r2SCAN meta-GGA predicts that Al₂Cu₄Zn₃ (No. 164) has a Fermi-level DOS projected onto Cu 3d orbitals (per eV per Cu atom) of 0.041, a Fermi-level DOS projected onto Zn 3d orbitals (per eV per Zn atom) of 0.006 and a Fermi-level DOS projected onto Al 3p orbitals (per eV per Al atom) of 0.25.

r2SCAN meta-GGA predicts that Y3Ag4Si4 (Immm) has a CIELAB lightness of 70, an a* of 4, a b* of 3 and a metric chroma C*_ab of 5.

r2SCAN meta-GGA gives CuY₂Zn₂ (No. 71) a d_NN(Cu–Zn) of 2.51 Å and a d_NN(Y–Zn) of 3.07 Å.

r2SCAN meta-GGA gives Cr₃Cu₂NbS₈ (No. 17) a bulk modulus B_0 of 93 GPa.

r2SCAN meta-GGA gives Ca3Y5Se8 (R-3m) a bulk modulus B_0 of 71 GPa.

r2SCAN+rVV10 gives Cl₆KRe (No. 216) a bare Drude plasma energy of 1.52 eV, a lowest-energy plasmon of 0.79 eV, a width of the transparent window on the high-energy side of the plasmon of 1.63 eV, a solar absorptivity of the opaque material of 84 %, a daylight transmittance of a 10 nm film of 86 % and a mean ε2 over 800–2500 nm (interband only, no Drude term) of 0.07.

r2SCAN+rVV10 predicts that C14H6N2O4 (P-1) has a conduction-band effective mass of 1.70 m_0.

r2SCAN meta-GGA predicts that CoNa₂Se₂ (No. 72) has a calculated lowest direct bandgap of 1.46 eV.

r2SCAN meta-GGA gives Co2Ni5Rh (Pbam) an EFG tensor eigenvalue V_zz for Co of -3.06 ×10²¹ V/m², a Co quadrupolar asymmetry parameter η_Q of 0.85, a modulus of the cobalt nuclear quadrupole coupling e²Qq/h of 31.1 MHz, a highest zero-field quadrupole resonance frequency of the Co nuclei of 6.14 MHz, an EFG tensor eigenvalue V_zz for Rh of -1.41 ×10²¹ V/m² and a Rh quadrupolar asymmetry parameter η_Q of 0.50.

r2SCAN+rVV10 gives rhenium tribromide (ReBr₃) (No. 166) a bulk/shear modulus ratio of 1.85, a longitudinal sound velocity of 2.10 km s⁻¹, a v_t of 1.18 km s⁻¹, an average sound velocity of 1.31 km s⁻¹, a θ_D of 126 K and a glass limit of κ_lat of 0.26 W/(m·K).

r2SCAN meta-GGA predicts that Al₃LaMg (No. 119) has a plasma energy of 3.18 eV, a square root of the mean-square Fermi velocity of 4.48 ×10⁵ m/s, a product of electrical resistivity ρ and carrier mean free path λ of 23.8 ×10⁻¹⁶ Ω m², a minimum plasma energy ħω_p of 3.08 eV, a largest intraband plasma frequency of 3.36 eV and a resistivity–mean free path product along the best axis of 20.5 ×10⁻¹⁶ Ω m².

r2SCAN meta-GGA predicts that CsK₂O₅Pu (No. 71) has an abs(m_spin) on Pu (SOC) of 1.02 μ_B.

r2SCAN meta-GGA gives AgCu₃Sb₄Sr₂ (No. 115) a D(E_F) of 0.32 per eV per atom.

r2SCAN meta-GGA predicts that CaSc4Al5 (P4/mmm) has a R(450 nm) of 56 %, a R(550 nm) of 59 %, a R(633 nm) of 59 % and a R(650 nm) of 60 %.

r2SCAN+rVV10 predicts that Bi₅SeY₆ (No. 12) has a ΔH_f of -1.29 eV/atom.

r2SCAN meta-GGA predicts that F₆TiTl₂ (No. 164) has a 6s orbital population per Tl atom (occupied states) of 1.9, a mean energy of the filled thallium 6s states measured from the valence band edge of -1.25 eV, a 6p orbital population per Tl atom (occupied states) of 0.4, a mean energy of the filled thallium 6p states measured from the valence band edge of -3.06 eV, a 3d orbital population per Ti atom (occupied states) of 1.7 and a mean energy of the filled titanium 3d states measured from the valence band edge of -3.77 eV.

r2SCAN meta-GGA gives the 119Sn Mössbauer spectrum of In2Ga5Sn2 (C2/m) an average isomer shift relative to CaSnO₃ or SnO₂ of 2.68 mm/s.

r2SCAN meta-GGA gives AgGa₃Hf₂ (No. 8) an EFG tensor eigenvalue V_zz for Ag of 5.10 ×10²¹ V/m² and an Ag quadrupolar asymmetry parameter η_Q of 0.64.

r2SCAN meta-GGA predicts that Cu₆RhZn (No. 187) has a mean ε2 over 800–2500 nm (interband only, no Drude term) of 54.

r2SCAN meta-GGA predicts that AsCTaTi (No. 186) has a modulus of the tantalum nuclear quadrupole coupling e²Qq/h of 168 MHz, a highest zero-field quadrupole resonance frequency of the Ta nuclei of 35.9 MHz, an EFG tensor eigenvalue V_zz for C of 0.19 ×10²¹ V/m², a C quadrupolar asymmetry parameter η_Q of 0.00, an EFG tensor eigenvalue V_zz for As of -4.42 ×10²¹ V/m² and an As quadrupolar asymmetry parameter η_Q of 0.00.

Measurements on BeP2 (phase not stated) find a density of 2.49 g/cm³. r2SCAN meta-GGA gives beryllium diphosphide (BeP₂) (No. 15) an elastic shear modulus of 77.6 GPa, a Young's modulus of elasticity of 183 GPa, a Poisson ratio of 0.18, a mass density of 2.49 g/cc, an inverse volume compressibility of 94.7 GPa and a universal anisotropy index A^U of 0.21.

r2SCAN meta-GGA predicts that AlCaGa (No. 129) has a CIELAB lightness of 81, an a* of -1, a b* of -3 and a metric chroma C*_ab of 3.

r2SCAN meta-GGA gives FeMnNbSn (No. 216) a CIELAB lightness of 75, an a* of 5, a b* of -2 and a metric chroma C*_ab of 6.

r2SCAN + spin-orbit coupling predicts that zinc tetrafluoroborate (Zn(BF₄)₂) (No. 15) has a valence-band spin splitting Δ_v of 0.00 meV, a valence-band linear Rashba/Dresselhaus spin-splitting coefficient of 0.00 eV Å, a spin splitting of the conduction band of 0.00 meV and a conduction-band spin-splitting coefficient α of 0.00 eV Å.

r2SCAN meta-GGA gives O₆RhSr₂Zr (No. 225) a mean Bader effective charge Q_B of Sr of 1.64 e, a mean Bader effective charge Q_B of Rh of 1.68 e, a mean Bader effective charge Q_B of Zr of 2.59 e and a mean Bader effective charge Q_B of O of -1.26 e.

r2SCAN+rVV10 predicts that Ba₆PdPt₂ (No. 162) has an elastic shear modulus of 6.0 GPa, a Young's modulus of elasticity of 15.8 GPa, a Poisson ratio of 0.33, a mass density of 5.45 g/cc, an inverse volume compressibility of 14.3 GPa and a universal anisotropy index A^U of 4.4.

r2SCAN+rVV10 gives Se₄Y₃ (No. 12) a R(450 nm) of 21 %, a R(550 nm) of 15 %, a R(633 nm) of 11 % and a R(650 nm) of 10 %.

r2SCAN meta-GGA gives AlGa₃La₄ (No. 25) a ΔH_f of -0.62 eV/atom.

r2SCAN+rVV10 shifted to the HSE06 gap gives NaAgBr4 (P21/c) a n(0) of 2.74, a high-frequency relative permittivity of 7.48, a real refractive index (589 nm) of 2.52, a birefringence Δn at long wavelengths of 0.563, a birefringence at 589 nm of 1.056 and an absorption threshold for vertical transitions at α = 1 μm⁻¹ of 1.31 eV.

r2SCAN+rVV10 gives Cu₂P₂RbS₆ (No. 2) a d_NN(P–S) of 2.00 Å, a d_NN(Cu–S) of 2.30 Å and a d_NN(Rb–S) of 3.28 Å.

r2SCAN meta-GGA gives BaGeNi (No. 198) a stiffness matrix element C11 of 97.3 GPa, a stiffness matrix element C12 of 45.9 GPa and a stiffness matrix element C44 of 29.8 GPa.

r2SCAN meta-GGA gives inverse Heusler AlMn₂Ni a D(E_F) of 0.49 per eV per atom.